formula & space group & system & theory & remark & result \\
\hline
alpha-Al2O3 & R-3c & defect pair of a native O interstitial and Si replacing Al, charge +1, atom: Al with 6 O at 1.83 to 2.25 Å, 2.9 Å from the defect & PBEsol ΔSCF on r2SCAN geometries & such values missed their lab check, which had only other elements & ΔBE(Al 2p) vs. defect-free bulk 0.56 eV \\
amorphous Al2O3 on amorphous SiO2 & - & Al atom (bonded to 4 O at 1.71 to 1.81 Å; 3.6 Å from the defect's centre; 0.3 Å into the amorphous Al2O3 from the interface) at interstitial H (charge -1; 1.5 Å into the amorphous Al2O3 from the interface) in a stack & HSE06 ΔSCF & atoms' shifts narrowly missed their lab check; one small model of the interface; the frozen core made Al's shifts 12% off in test molecules & defect-induced shift in the Al 2p binding energy of the same atom -0.78 eV \\